Computed values

compound & system & functional & shortest Fe-C bond length to the leaving ligand in the reactant [Å] & longest Fe-C(leaving ligand) distance in the reactant geometry [Å] & total Wiberg-Mayer bond index to the leaving ligand & q$_{Bader}$(LG), reactant (LG = leaving group) [e] & electronic dissociation energy to unrelaxed fragments [kJ/mol] \\
\hline
gas-phase reaction Fe(C6H6)(C4H6) → Fe(C4H6) + C6H6 & C4H6: butadiene & PBE0-D3(BJ) & 2.055 & 2.081 & 1.82 & -0.23 & 225 \\